Computed values

crystal & symmetry & system & theory & remark & result & lab value \\
\hline
Bi$_5$SbSe$_6$ & P3m1 & substitutional Pb impurity at the Bi site (site 3 of 5), 1 out of 15 & vdW-DF-cx & - & computed HOMO-LUMO gap 0.000 eV & - \\
rock-salt SnSb & Fm-3m & (110) surface, 17.2 Å film & DFT (PBEsol) & - & electronic DOS in a window of about ±0.2 eV centered on the Fermi energy 0.526 states/eV per atom & - \\
NbSSe & P63mc & sheet, 4 layers & DFT (PBE) & doubtful & workfunction 5.61 eV & - \\
SnSi3Ge4 & Cm & Ga substituting for Si (next to 3 Ge and 1 Si), 8.33% Ga & DFT (PBEsol) & - & unit cell dimension a 13.44 Å; unit-cell edge length b 4.002 Å; length of lattice vector c 6.983 Å; mean dopant–neighbour distance over the 4 closest atoms 2.455 Å; relative change in mean atomic volume 0.331 % & - \\
HfZr$_2$N$_3$(001) surface & I4/mmm & d$_{slab}$ = 20.4 Å & DFT (PBEsol) & - & surface formation energy 1.67 J/m² & - \\
HfTiCSi(010) surface & Pmc2$_1$ & d$_{slab}$ = 9.6 Å & DFT (PBE) & - & computed energy band gap 0.00 eV & - \\
ordered WSe$_{1.75}$Te$_{0.25}$ & P3m1 & - & optB88-vdW & - & computed widest band gap in the vicinity of the Fermi level 0.716 eV; computed HOMO-LUMO gap 0.716 eV & - \\
PdCo$_2$ & P$\bar{3}$m1 & - & DFT (PBE) & - & electronic DOS in a window of about ±0.2 eV centered on the Fermi energy 0.900 states/eV per atom; mean Fermi speed 3.633 10⁵ m/s; degree of spin polarisation around E$_F$ -62.63 %; largest single-site spin moment (m$_{max}$) 1.803 Bohr magnetons & - \\
wurtzite GaP & - & - & SevenNet-0 (machine-learned potential) & - & formation enthalpy -0.42 eV/atom & GaP (cubic, F-43m): formation enthalpy = -102.5 kJ/mol (298 K) \\
ordered Si$_{2.5}$Ge$_{0.5}$N$_4$ & Pm & neutral N monovacancy (site 7 of 8), 42-atom supercell & r2SCAN+rVV10 & - & largest single-site spin moment (m$_{max}$) 0.072 Bohr magnetons & - \\
VPtNi & Imm2 & - & DFT (PBE) & - & electronic DOS in a window of about ±0.4 eV centered on the Fermi energy 0.859 states/eV per atom; Hill-averaged shear modulus G$_H$ 100.9 GPa; Young's modulus E in the Hill approximation 264.3 GPa & - \\
WSi$_2$ & - & (001) surface slab, ~12 Å thick & DFT (PBEsol) & - & unit cell dimension a 3.202 Å; average nearest-neighbour interatomic distance 2.563 Å; thickness d from the bottommost to the topmost atom 10.29 Å & - \\
ordered Hf$_{0.5}$Zr$_{0.5}$O$_2$ & Pc & - & DFT (PBE) & - & computed min. direct gap 4.286 eV & - \\
La3Ni2B2N3 & I4/mmm & - & DFT (PBEsol) & - & formation enthalpy -1.12 eV/atom & - \\
ordered Cd$_{0.5}$Zn$_{0.5}$O(11$\bar{2}$0) surface & R3m & d$_{slab}$ = 5.0 Å & DFT (PBEsol) & - & electron affinity (EA) 4.64 eV & - \\
YScInN$_3$ & P3m1 & substitutional Sr impurity at the Y site, 1 out of 4 & DFT (PBEsol) & - & unit cell dimension a 3.335 Å; length of lattice vector c 8.026 Å; mean dopant–neighbour distance over the 6 closest atoms 2.483 Å; relative change in mean atomic volume 1.769 % & - \\
HfTi2 & C2/m & - & r2SCAN meta-GGA & - & computed energy band gap 0.00 eV & - \\
Si$_3$Sn$_2$C & P321 & - & PBEsol+D3(BJ) & - & mean atomic volume 19.4 Å³/atom & - \\
ordered Ga$_{0.8}$Al$_{0.2}$P & Imm2 & neutral P monovacancy (next to 2 Al and 2 Ga), 30-atom supercell & r2SCAN meta-GGA & - & computed widest band gap in the vicinity of the Fermi level 0.804 eV; computed HOMO-LUMO gap 0.000 eV & - \\
Ga$_2$NP(11$\bar{2}$0) surface & P3m1 & d$_{slab}$ = 5.3 Å & DFT (PBE) & - & ionization energy 5.41 eV & - \\
In$_2$Ga$_2$SSe$_3$ & P3m1 & - & PBE+D3(BJ) & - & C$_{13}$ 11.37 GPa; C$_{33}$ 38.13 GPa; C$_{44}$ 8.56 GPa & - \\
AgLi & R$\bar{3}$m & - & PBE+D3(BJ) & - & electronic DOS in a window of about ±0.4 eV centered on the Fermi energy 0.285 states/eV per atom & - \\
VWS4 & P-6m2 & neutral antisite sulfur on the tungsten sublattice (S_W), supercell size: 24 atoms, reference: pure elements & PET-OMat-S (machine-learned potential) & doubtful: it includes the strain energy of another functional's geometry & E$_{form}$ 5.97 eV & - \\
WO$_3$ & Cmcm & substitutional Mo impurity at the W site, 1 out of 8 & PET-OMAD-S (machine-learned potential) & doubtful: the cells may differ in a second way, such as a distortion that only some of them made, so their differences needn't come from the stated change & ΔE$_{sub}$ 0.97 eV & - \\
InGaAlAs$_3$(11$\bar{2}$0) surface & P3m1 & d$_{slab}$ = 6.2 Å & r2SCAN meta-GGA & - & average nearest-neighbour interatomic distance 2.470 Å; separation of the film's two opposite outermost atomic planes 4.862 Å; minimum interatomic distance 2.420 Å & - \\
CoCuSi$_2$ & Pmc2$_1$ & substitutional Pt impurity at the Co site, with 25% platinum & DFT-LDA & - & electronic DOS in a window of about ±0.4 eV centered on the Fermi energy 0.324 states/eV per atom & - \\
Na$_2$WO$_4$ & Fd$\bar{3}$m & substitutional Mo impurity at the W site, 1 out of 4 & r2SCAN meta-GGA & doubtful: it includes the strain energy of another functional's geometry & ΔE$_{sub}$ 0.29 eV & - \\
zinc-blende InBi(110) surface & - & d$_{slab}$ = 14.5 Å & DFT (PBE) & - & average nearest-neighbour interatomic distance 2.953 Å; separation of the film's two opposite outermost atomic planes 12.75 Å; minimum interatomic distance 2.941 Å & - \\
HfTa4C5 & C2/m & - & PET-MAD-S 1.6 (machine-learned potential) & - & mean atomic volume 11.3 Å³/atom & - \\
alpha-cristobalite SiO$_2$ & P4$_1$2$_1$2 & - & DFT (PBE) & - & unit cell dimension a 5.075 Å; length of lattice vector c 7.074 Å; crystallographic density D$_x$ 2.191 g cm⁻³; average nearest-neighbour interatomic distance 1.636 Å; minimum interatomic distance 1.636 Å & a = 4.957, c = 6.89 Å (α-cristobalite), density = 2.26 g/cm³ (cristobalite, X-ray density, phase in fly ash sintered at 1200 C, X-ray diffraction) \\
MoNi & P4/mmm & (101) surface, 8.6 Å film & DFT (PBEsol) & - & electronic DOS in a window of about ±0.2 eV centered on the Fermi energy 0.996 states/eV per atom & - \\
Au$_3$Cu & - & (111) surface slab, thickness ≈ 9 Å, Mg substituted for the outermost Au & optB86b-vdW & doubtful & electronic DOS in a window of about ±0.2 eV centered on the Fermi energy 0.393 states/eV per atom & - \\